First-principles data

Fm-3m BaF2(111) on Fm-3m Ni(111) by r2SCAN+rVV10 (remark: an idealized interface; this method failed its lab check) => inverse interfacial capacitance density in the static limit -0.2 m²/F, ΔEOT (relaxed ions) -0.1 Å
Mn2Au(110)/rhombohedral Al2O3(0001) interface by r2SCAN+rVV10 (remark: this method failed a lab check: work of separation) => interfacial work of separation 1.50 J/m^2
P substituting for Si at the TiSi(010)/Si(110) interface, 1.59×10¹⁴ per cm² by HSE06 (remark: the contact is strongly strained; an idealized interface; the same calculation in r2SCAN failed its lab check) => total energy with the impurity replacing Si in the interior of Si minus that with it at the main interface site 1.14 eV, energy at the substitutional site in the third Si atomic layer relative to the main interface site 0.82 eV, energy for Si-site substitution in the second TiSi atomic layer with respect to the main interfacial site -0.01 eV, energy to move the dopant from the main interface site to the Si site in the third atomic layer of TiSi 0.00 eV, E(Si site, bulk TiSi) − E(main interface site) 0.12 eV
FeNi3(110)/SiC(110) (F-43m) interface by r2SCAN+rVV10 => d_min (film–substrate) 1.95 Å, interface dipole Δ -1.01 eV
CdSnAs2(100)/cubic CdSe(100) interface, lattice match 3 by r2SCAN+rVV10 (remark: not checked against measurements) => Ev(CdSnAs2) - Ev(CdSe) 0.50 eV, Ec(CdSnAs2) - Ec(CdSe) -0.41 eV
Hf(10-10)/AlGaN2(010) [wurtzite (10-10)] stack by r2SCAN+rVV10 with HSE06 band edges (remark: this method failed a lab check: a barrier's change between two metals on one substrate) => ΦBn 1.99 eV, ΦBp 2.40 eV
Ta2Ni contact to InGaAs2(001) by r2SCAN with HSE06 band edges (remark: this method failed its lab check) => ΦBn 0.17 eV, ΦBp 0.35 eV
amorphous Hf0.7Zn0.3O1.7 on 4H-SiC by r2SCAN with hybrid band edges (remark: a learned potential made the glass) => hole injection barrier 1.948 eV
InP(100)/BaCu2O2(001) interface by r2SCAN+rVV10 => interfacial work of separation 2.15 J/m^2, d_min (film–substrate) 1.62 Å, interface dipole Δ 3.36 eV
Ir2P(100)/TaC(100) interface by r2SCAN+rVV10 => interfacial work of separation 4.16 J/m^2, d_min (film–substrate) 2.18 Å, work function difference (Ir2P minus TaC) 1.56 eV
ZnTe(110)/Cu3TaS4(110) interface by r2SCAN+rVV10 => interfacial work of separation 0.57 J/m^2, d_min (film–substrate) 2.34 Å, interface dipole Δ -0.69 eV
RbLuO2(10-14)/tetragonal BaTiO3(210) interface by r2SCAN+rVV10 with HSE06 band edges => Ev(RbLuO2) - Ev(BaTiO3) 0.67 eV, Ec(RbLuO2) - Ec(BaTiO3) 2.55 eV
P63/mmc Nd(0001) on R-3m Sr3P2O8(0001) by r2SCAN+rVV10 => d_min (film–substrate) 2.57 Å, interface dipole Δ 3.28 eV
Sr5Si3 contact to Si(001), with Er segregated at the interface by r2SCAN => γ_int 0.07 J/m^2
Li(100)/LaBO3(101) interface by r2SCAN+rVV10 => d_min (film–substrate) 1.91 Å, interface dipole Δ 1.76 eV
CaSi2 contact to ZnO(0001) by r2SCAN => γ_int -4.06 J/m^2
Fm-3m SrF2(110) on P63/mmc Ti(10-11) by r2SCAN+rVV10 (remark: this method missed its lab check) => static dielectric constant ε⊥ of the film perpendicular to its plane 6.42
amorphous SiO2/largely crystalline HfO2 with an oxide layer of 75% Yb and 25% Be by r2SCAN with HSE06's opening (remark: a learned potential made the glass; 4f levels left out) => calculated slab energy gap (Ec − Ev) 4.902 eV
ScCu2Ga contact to β-Ga2O3(-201) by r2SCAN => γ_int -1.70 J/m^2
interfacial bismuth impurity on germanium lattice sites, NiGe(001) on Ge(001), 1.03×10¹⁴ per cm² by r2SCAN (remark: the Fermi level reaches a band edge; an idealized interface; this method failed its lab check) => electron barrier height 0.37 eV, p-type SBH -0.02 eV
Si0.5Ge0.5/Si(110) heterostructure with an interfacial Ge or Si atom replaced by Be, 1.19×10¹⁴ per cm² by HSE06 (remark: the alloy is an ordered stand-in) => total energy with the impurity replacing Si in the interior of Si minus that with it at the main interface site 0.64 eV, energy for Si-site substitution in the second Si0.5Ge0.5 atomic layer with respect to the main interfacial site 0.00 eV, energy for Ge-site substitution in the second Si0.5Ge0.5 atomic layer with respect to the main interfacial site 0.06 eV, E(Si site, bulk Si0.5Ge0.5) − E(main interface site) -0.08 eV
Mg2SiO4(101)/Cu2CdGeSe4(001) interface by r2SCAN+rVV10 => interfacial work of separation 0.86 J/m^2, d_min (film–substrate) 1.91 Å, interface dipole Δ -0.76 eV
Ta2C contact to InAlAs2(001) by r2SCAN with HSE06 band edges (remark: this method failed its lab check) => ΦBn 0.56 eV, ΦBp 0.80 eV
ZnSe(110)/GaP(110) interface by r2SCAN+rVV10 => interfacial work of separation 1.56 J/m^2, closest approach of atoms across the junction 2.30 Å, interface dipole Δ -0.08 eV
GdSb(100)/Cu(111) interface by r2SCAN+rVV10 => interfacial work of separation 1.93 J/m^2, d_min (film–substrate) 2.62 Å, work function difference (GdSb minus Cu) -0.83 eV
Ca5Sb3 on 4H-SiC(0001) by r2SCAN with HSE06 band edges (remark: this method failed its lab check) => ΦBn 1.05 eV, ΦBp 2.08 eV
TaSi2(10-10)/Ta2Se3(10-1) interface by r2SCAN+rVV10 => interfacial work of separation 1.49 J/m^2, d_min (film–substrate) 2.48 Å, work function difference (TaSi2 minus Ta2Se3) -0.66 eV
tetragonal ZrO2(001)/CsCl(100) interface by r2SCAN+rVV10 => interfacial work of separation 0.58 J/m^2, d_min (film–substrate) 2.63 Å, interface dipole Δ 0.35 eV
BiGaO3(010)/4H SiC(11-20) interface by r2SCAN+rVV10 with HSE06 band edges => Ev(BiGaO3) - Ev(SiC) -1.10 eV, Ec(BiGaO3) - Ec(SiC) -1.30 eV
Al substituting for Ge at the NiGe(101)/Ge(111) interface, 1.79×10¹⁴ per cm² by r2SCAN (remark: an idealized interface; this method failed its lab check) => energy to move the dopant from the main interface site to the Ge site in the third atomic layer of NiGe 0.00 eV, E(Ge site, bulk NiGe) − E(main interface site) 0.26 eV
a-GaO1.09N0.27/InP heterojunction by r2SCAN with hybrid band edges (remark: a learned potential made the glass; this method failed its lab check) => electron injection barrier 0.614 eV, hole injection barrier 1.69 eV
Ni3Mg in contact with a-ZrO2 by r2SCAN (remark: a learned potential made the glass; this method failed a lab check: effective work function on HfO₂) => metal gate effective work function 3.769 eV